Computed values

Calculations on a sheet of MoS3 (+0.5% biaxial strain in its plane) with HSE06 yield an electron affinity of 5.56 eV.
Calculations on a nanosheet of cadmium sulfide with PBEsol yield an electron affinity of 4.47 eV.
Calculations on a nanosheet of lead(II) oxide with PBE yield an electron affinity of 1.66 eV.
With PBEsol, we obtain for a nanosheet of gallium(II) sulfide an electron affinity of 3.88 eV.
With HSE06, we obtain for a sheet of GeSnSe4 an electron affinity of 5.45 eV.
With PBEsol, we obtain for a sheet of ScBiTa2O4S4 (remark: doubtful) an electron affinity of 3.62 eV.
With r2SCAN, we obtain for a sheet of ZrTe2O8 an electron affinity of 6.06 eV.
Calculations on a nanosheet of Ga3P2N with HSE06@PBE yield an electron affinity of 3.18 eV.
Calculations on a sheet of Sn2S3Se with HSE06@PBE (remark: doubtful) yield an electron affinity of 4.89 eV.
With r2SCAN, we obtain for a sheet of GeSe an electron affinity of 3.27 eV.
With PBEsol, we obtain for a nanosheet of BiSb3S6 an electron affinity of 5.21 eV.
Calculations on a sheet of Hg6Si2O7 (+2.4% uniaxial strain along a shortest lattice vector) with PBE yield an electron affinity of 3.68 eV.
Calculations on a nanosheet of WMoTe4 (uniaxially strained by +2% along a shortest lattice vector) with r2SCAN yield an electron affinity of 4.79 eV.
Calculations on a nanosheet of InGaSSe with PBE (remark: doubtful) yield an electron affinity of 4.69 eV.
With TPSS, we obtain for a nanosheet of CdInAlS4 (remark: doubtful) an electron affinity of 4.17 eV.
Calculations on a nanosheet of tin telluride with PBEsol yield an electron affinity of 4.18 eV.
Calculations on a nanosheet of InGaSe2 (εxx = +3.2%, other strain components zero, x ∥ shortest lattice vector) with HSE06@PBE yield an electron affinity of 4.09 eV.
With HSE06, we obtain for a sheet of HfSSe (+0.8% uniaxial strain along a shortest lattice vector) an electron affinity of 4.82 eV.
With LDA, we obtain for a nanosheet of bismuth oxybromide an electron affinity of 5.41 eV.
Calculations on a nanosheet of cadmium selenide with LDA yield an electron affinity of 4.91 eV.
With HSE06@PBE, we obtain for a sheet of Bi2Se3 an electron affinity of 4.28 eV.
With r²SCAN+rVV10, we obtain for a nanosheet of HfZrSnSe6 an electron affinity of 5.77 eV.
Calculations on a nanosheet of hafnium disulfide with PBE yield an electron affinity of 5.09 eV.
Calculations on a sheet of SnO (+3% uniaxial strain along a shortest lattice vector, other dimensions held) with LDA yield an electron affinity of 2.82 eV.
With LDA, we obtain for a sheet of HfZrS4 (+3.6% uniaxial strain along a shortest lattice vector) an electron affinity of 5.47 eV.
With r2SCAN, we obtain for a nanosheet of lead selenide (isotropic in-plane strain of -1.2%) an electron affinity of 2.84 eV.
With r2SCAN, we obtain for a sheet of PdTe2 an electron affinity of 3.86 eV.
With r2SCAN, we obtain for a sheet of SnPtSe4 (+1.2% uniaxial strain in its plane, at right angles to a shortest lattice vector) an electron affinity of 4.74 eV.
Calculations on a nanosheet of antimony selenide with PBEsol yield an electron affinity of 4.92 eV.
With PBEsol, we obtain for a nanosheet of In2SeS (isotropic in-plane strain of -1.5%) (remark: doubtful) an electron affinity of 4.28 eV.
With r2SCAN, we obtain for a sheet of BiSc3Se3Te3 (remark: doubtful) an electron affinity of 4.89 eV.
With r2SCAN, we obtain for a nanosheet of WMo3O12 (isotropic in-plane strain of -2%) (remark: doubtful) an electron affinity of 7.39 eV.